Computed values

compound, system, theory, remark, reaction energy at infinite separation of the adsorbed species [eV]
reaction ring-C6* → chain-C6* on Al/Ni-terminated NiAl(110), "chain-C6: a chain of bare carbon atoms, ring-C6: a ring of bare carbon atoms", RPBE//rev-vdW-DF2, not checked against measurements, -1.62